Computed values

compound  space group  system  functional  remark  intrinsic resistivity at 300 K [micro-ohm cm]
full-Heusler ScNi2Sn  -  -  PBEsol  -  40
SrCa2Al  P4mm  -  r2SCAN  -  34
Y3PdIn2Al3  P-62m  -  PBEsol  -  32
IrRh4Al5  P4/m  -  r2SCAN  -  5
Zn2LaAs2  P-3m1  -  PBEsol  -  43
V4Al3  I4/mmm  -  PBEsol  -  20
SrZnPdGe2  I-4m2  using the SrMgPdGe2 cell parameters  PBEsol  -  26
BaCaCuAg  Amm2  -  PBEsol  -  25
ZrTaAlC  P-3m1  -  r2SCAN  -  29
MgPt4AgSb  P4/mmm  -  PBEsol  -  7
Y2Pt3Zn  R-3m  -  PBEsol  -  26
LaYGaAl  F-43m  -  PBEsol  -  25
SrAgSn  Imm2  -  PBEsol  -  43
Ta2NbCN2  Imm2  -  PBEsol  -  24
WRuAg2  Ama2  -  PBEsol  -  85
La2PTe  R-3m  using the La2AsTe cell parameters  PBEsol  -  30
Y2NiP  Amm2  -  r2SCAN  -  59
TiTa2Mo3  Cmm2  -  PBEsol  -  24
BaAgSn  Imm2  -  r2SCAN  doubtful  57
W2GeSi3  Amm2  -  r2SCAN  -  13
ZrTi2PtO  I4/mcm  -  r2SCAN  -  56
HfAl2Si  I4/mmm  -  r2SCAN  -  21
LaRhNi  Imma  -  r2SCAN  -  36
Ti4AuC2S  P-6m2  -  PBEsol  -  61
MgZr3C  Pm-3m  -  PBEsol  -  32
Sc3Pt2  P-3m1  -  PBEsol  -  17
WN  Pm-3m  (001) plane strained biaxially by -2%  PBEsol  -  15
CoNiB2  Pmn21  -  r2SCAN  -  20
Zr2Cu2GeSiSb2  P-4m2  -  r2SCAN  -  28
Y4Zr  I4/m  -  r2SCAN  -  97
HfNbCSn  P-6m2  using the VNbCSn cell parameters  r2SCAN  -  34
BaLaAu2As2  P-3m1  on the lattice of BaLaNi2As2  r2SCAN  -  71